{"formula": "gas-phase reaction TaF4(OEt) → TaF3(OEt) + F", "xc": "PBE0-D3(BJ)", "Ta-F distance to the leaving ligand in the reactant [Å]": 1.890, "total Wiberg-Mayer bond order to the leaving ligand": 0.76, "relaxed force constant of the bond that breaks [N/m]": 405, "Bader charge on the leaving ligand in the reactant [e]": -0.69, "electronic dissociation energy to unrelaxed fragments [kJ/mol]": 687}
{"formula": "amorphous InGaZnO4 cooled from the melt at 3 K/ps", "case": "O atom (bonded to 2 In and 1 Ga; to 2 In and 2 Ga without the defect; 2.53 Å from the defect) at an O vacancy holding one H (charge -1; as H on metal; the missing O was bonded to 3 Ga; nearest metals Ga at 1.9 Å, Ga at 2.4 Å, Ga at 2.5 Å, Ga at 2.7 Å and Zn at 3.4 Å)", "xc": "r²SCAN", "remark": "such values missed their lab check; a learned potential made the glass; it may ionize in a larger cell; metals trap two of the electrons, and in HSE06 such forms are almost never as stable as charge +1", "quadrupole coupling C_Q of ¹⁷O [MHz]": 4.07, "field-gradient asymmetry η": 0.41}
{"formula": "diamond (carbon)", "case": "point defect O_C, neutral defect with 2 unpaired electrons, concentration 1 × 10²⁰ cm⁻³", "xc": "PBEsol (partly with r²SCAN force constants) + T-matrix and Boltzmann transport", "remark": "the same calculation in r2SCAN missed its lab check; leaves out scattering by the defect's spin or reorientation; from a small supercell, whose images affect the defect strongly", "lattice thermal conductivity at 200 K [W/(m K)]": 1700, "lattice thermal conductivity at 400 K [W/(m K)]": 607, "lattice thermal conductivity at 600 K [W/(m K)]": 473}
{"formula": "H_i near the SiO2/Si0.75Ge0.25(001) interface, Si0.75Ge0.25 strained to Si", "case": "Si0.75Ge0.25 side of interface 1 at 8.3 Å, 1 Ge + 1 Si bonded (q = +1) and 1 Si bonded (q = -1)", "xc": "HSE06", "remark": "one site in one model; a metastable level; this method missed its lab check; includes rebonding", "vertical level above valence band of Si0.75Ge0.25 (charge -1 to 0) [eV]": -0.02, "relaxation energy after the vertical transition (charge -1 to 0) [eV]": 0.27, "mass-weighted displacement ΔQ between the charge states (0/-1) [amu^½ Å]": 7.0}
{"formula": "monoclinic (P21/c) HfO2 with Zn on 9.38% of the cation sites and compensating vacancies on 4.69% of the O sites", "case": "stress-free, one quasi-random Hf29Zn3O61 cell", "xc": "LDA", "remark": "not checked against measurements", "shortest edge of the pseudocubic cell [Å]": 5.067, "middle edge of the pseudocubic cell [Å]": 5.087, "longest edge of the pseudocubic cell [Å]": 5.225}
{"formula": "clean tungsten (110) surface", "case": "bis(tert-butylimido)bis(dimethylamido)molybdenum adsorbed on a full inhibitor layer of bis(dimethylamino)dimethylsilane (bound by SiMe2(NMe2)2 → SiC4H12N* + C2H6N*; 1.3 per nm²), A = 1.48 nm², P = 10 Pa", "xc": "transition-state theory on r²SCAN+rVV10", "remark": "not checked against measurements; with estimated vibrations", "log10 of the equilibrium fractional coverage by the intact molecule, ignoring reactions (250 °C)": -9.2}
{"formula": "Al3Hf", "sg": "I4/mmm", "case": "randomly distributed Al_Hf substitutional defects, tetragonal D022, Hf-site defect fraction 25%, equivalent to 6.2 in every 100 lattice sites", "xc": "PBEsol", "density of states at the Fermi level [states/(eV atom)]": 0.36}
{"formula": "alpha-aluminum oxide", "sg": "R-3c", "case": "(N_O + N_O) complex, charge -1, spin 1/2, about C1 symmetry, nucleus: Al with 5 O at 1.87 to 2.01 Å and 1 N at 1.98 Å, 1.98 Å from the atom with the most spin", "xc": "PBEsol on HSE06 geometries", "remark": "the sign means little, as η is near 1", "quadrupole coupling eQVzz/h of ²⁷Al [MHz]": -3.90}
{"formula": "gaseous MoCp(NO)⁻", "case": "quartet, anion of: (cyclopentadienyl)(nitrosyl)molybdenum", "xc": "PBE0-D3(BJ)//ωB97X-D3(BJ)", "remark": "the doublet is spin-contaminated, so the true gap may differ much", "electronic energy of the doublet relative to the quartet [eV]": 0.45}
{"formula": "clean Ge(111)-2×2 with adatoms", "case": "reaction GeH4(g) → GeH3* + H* (dissociative adsorption; GeH3 goes to the Ge rest atom and H to the Ge adatom) at an adatom and the nearest rest atom (bare Ge and bare Ge), 1.66 nm² cell", "xc": "transition-state theory on r²SCAN+rVV10", "remark": "this method missed its lab check on barriers", "log10 of the rate of crossing the barrier in s⁻¹ (from the gas at 1 Torr, per free site, 300 °C)": -2.4, "log10 of the rate of crossing the barrier in s⁻¹ (from the gas at 1 Torr, per free site, 400 °C)": -1.7, "log10 of the rate of crossing the barrier in s⁻¹ (from the gas at 1 Torr, per free site, 500 °C)": -1.1, "log10 of the rate constant of crossing the barrier in s⁻¹ (from the adsorbed state, 300 °C)": 4.1, "log10 of the rate constant of crossing the barrier in s⁻¹ (from the adsorbed state, 400 °C)": 5.1, "log10 of the rate constant of crossing the barrier in s⁻¹ (from the adsorbed state, 500 °C)": 5.8}
{"formula": "polar orthorhombic (Pca21) Hf0.5Zr0.5O2 with Lu on 6.25% of the cation sites and compensating vacancies on 1.56% of the O sites", "case": "(111) film at 0% biaxial strain, one quasi-random Hf15Zr15Lu2O63 cell, single domain, axis 1 the long one and 3 along the polarization as counted from fluorite", "xc": "r²SCAN", "remark": "not checked against measurements", "piezoelectric constant d33,f of a clamped film (along its normal) [pm/V]": -1.83}
{"formula": "β-silicon nitride", "case": "point defect N_i, C1 geometry, q = -1", "xc": "HSE06 at r²SCAN's lattice", "remark": "the structure may be metastable in r2SCAN; the defect has a further local mode, which wasn't calculated", "bond length N-N (at the defect) [Å]": 1.509}